A Bi<sub>V</sub> center in L12 Pd<sub>3</sub>V (1/8 substitution) was studied in HSEsol (remark: not the ground state; doubtful: the run may have ended in a false, metastable or unconverged electronic or spin state), where its DOS near E<sub>F</sub> (about ±0.4 eV) equals 0.397 states/eV per atom, its spin polarization P close to the Fermi level equals 30.34 %, its net magnetic moment of the simulation cell (spin only) equals 12.22 μB and its largest single-site spin moment (m<sub>max</sub>) equals 2.044 μB. Within PBEsol, the (100) surface of MgCdSSe in Pmn21 (8.3 Å film) is found to have a theoretical minimum direct band gap of 2.305 eV. In<sub>8</sub>P<sub>5</sub>As<sub>3</sub> in Cm was studied in r2SCAN, where its lattice parameter a equals 11.95 angstrom, its b lattice parameter equals 8.462 angstrom and its lattice parameter c equals 10.36 angstrom. Within OFR2, a V<sub>Mg</sub><sup>0</sup> center in Y<sub>2</sub>Mg<sub>6</sub>Ca in P-31m (54-atom supercell) is found to have a DOS near E<sub>F</sub> (about ±0.4 eV) of 0.885 states/eV per atom. the eta-Ti<sub>3</sub>N<sub>2</sub> (11-20) surface (4.5 Å thick) was studied in LDA (remark: doubtful: it includes the strain energy of another functional's geometry), where its specific surface energy equals 3.01 J m⁻². An In<sub>Hf</sub><sup>0</sup> center (site 2 of 2) in InHf<sub>2</sub>Te<sub>4</sub> in P2/m (28-atom cell, chemical potentials of the pure elements) was studied in PET-OMAD-S (machine-learned potential), where its formation enthalpy equals 1.81 eV. Zr substituting for Sr in Sr2Ag3GaAl4 in P-4m2 (25% Zr) was studied in PBEsol, where its DOS near E<sub>F</sub> (about ±0.4 eV) equals 0.433 states/eV per atom. A S<sub>Cl</sub> center (site 2 of 4) in Sc<sub>5</sub>CCl<sub>8</sub> in C2/m (1/16 substitution) was studied in r2SCAN, where its DOS near E<sub>F</sub> (about ±0.4 eV) equals 0.344 states/eV per atom. La2Ru3Fe in R-3m was studied in HSE06, where its DOS near E<sub>F</sub> (about ±0.4 eV) equals 0.592 states/eV per atom, its spin polarization P close to the Fermi level equals -23.80 % and its largest single-site spin moment (m<sub>max</sub>) equals 3.248 μB. Within optB88-vdW, the InPdBa (10-10) surface in P-62m (20.1 Å thick) (remark: doubtful: it includes the strain energy of another functional's geometry) is found to have a specific surface energy of 0.88 J m⁻². Within HSE06, the (100) surface of BaPdGeSi₂ in I4mm (4.4 Å thin film) is found to have a work function of 3.52 eV. The (11-20) surface of BaSrPdAl in R3m (4.4 Å film) was studied in r2SCAN+D3(BJ) (remark: doubtful), where its DOS near E<sub>F</sub> (about ±0.2 eV) equals 0.750 states/eV per atom. Al<sub>2</sub>Rb<sub>2</sub>Se<sub>3</sub>S in P1 was studied in LAK, where its volume equals 31.2 Å^3/atom. Within BEEF-vdW, a Sn<sub>Si</sub> center in PdLaMgSi<sub>2</sub> in I-4m2 (1/10 substitution) is found to have a DOS near E<sub>F</sub> (about ±0.4 eV) of 0.284 states/eV per atom. Within HSE12, a V<sub>Mg</sub><sup>0</sup> center (7-fold site) in Sn<sub>3</sub>Pd<sub>2</sub>Mg<sub>8</sub> in Cmmm (26-atom supercell) is found to have a DOS near E<sub>F</sub> (about ±0.4 eV) of 0.264 states/eV per atom. A V<sub>Nb</sub><sup>0</sup> center (next to 12 Co and 4 Nb) in AlCo<sub>8</sub>Nb<sub>3</sub> in P3m1 (36-atom cell, chemical potentials of the pure elements) was studied in r2SCAN, where its formation enthalpy equals 2.25 eV.